Simulation summary

Q: What does DD-PBE0 on HSE06 geometries give for Zn on Si's site next to a vacancy of Si in diamond cubic Si (space group Fd-3m) (charge -2, spin 1, about C3v symmetry, nucleus: Si with 4 Si at 2.36 to 2.37 Å, 3.99 Å from the atom with the most spin, mean of 3 alike) (remark: the isotropic part lacks core polarization)?
A: The Fermi-contact hyperfine coupling a for silicon-29 is -10.2 MHz and the axial component b of the ²⁹Si hyperfine tensor (A∥ = a + 2b) is -1.50 MHz.